Calculated properties

HfRu2Ge [P4/mmm] was studied in GAM (remark: without LO-TO splitting), where its highest zone-center phonon equals 251 cm⁻¹.
Within hybrid DFT (HSE06), cubic Li3SbS4 [P-43m] is found to have a calculated band gap of 2.30 eV.
ZnP2 [Pna21] was studied in DFT (PBEsol), where its electron effective mass equals 0.49 electron masses.
Within PET-MAD-S 1.6+D3(BJ) (machine-learned potential), tetragonal ZnSiN2 [I-42d] (at 1.5 GPa) is found to have a mean lattice thermal conductivity at 300 K of 56.98 W/(m K), a lattice thermal conductivity across the c axis at 300 K of 56.23 W/(m K), a lattice thermal conductivity along the c axis at 300 K of 58.50 W/(m K) and a mean lattice thermal conductivity at 300 K with a single isotope of each element of 60.87 W/(m K).
Within AM05, orthorhombic Ni2Si [Pmmn] (in the Ni2Ge lattice) is found to have a calculated band gap of 0.00 eV. When unstrained Ni2Si (Pnma) is measured, the band gap is 0 eV (metallic, no gap).
Within hybrid DFT (HSE06), tetragonal Lu2PdAg [P4/mmm] is found to have a lowest optical phonon at the zone centre (negative if imaginary) of 66.18 cm⁻¹.
tetragonal CoNiP [P4/nmm] was studied in N12, where its elastic constant C33 equals 481.1 GPa, its elastic constant C44 equals 69.30 GPa, its Poisson's ratio (Hill average) equals 0.340, its longitudinal speed of sound in a polycrystal equals 6.865 km/s, its transverse speed of sound in a polycrystal equals 3.380 km/s and its elastic Debye temperature equals 513.0 K.
tetragonal TiIrCu [I4mm] was studied in MACE-MPA-0 (machine-learned potential), where its lowest optical phonon at the zone centre (negative if imaginary) equals 129.7 cm⁻¹.